Computed values

TiZrCuO5 (P212121, no. 19) was studied in r2SCAN meta-GGA, where its theoretical band gap equals 1.5 eV.